First-principles data

gaseous [Ge(NEt2)2]2 / PBE0-D3(BJ) / shortest centre–ligand Ge–N bond length: 1.870 Å / longest Ge–N coordination distance at the Ge center: 2.117 Å / intrinsic atomic orbital partial charge on the central germanium: 0.48 e / q(Ge) of the central atom from Bader analysis: 1.11 e / M···M distance (M = central atom): 3.154 Å